First-principles data

Crystal & Symmetry & Functional & Calculated bandgap [eV] \\
\hline
Cm$_{2}$WN$_{4}$ & #70 & HSE06 hybrid DFT & 1.94 \\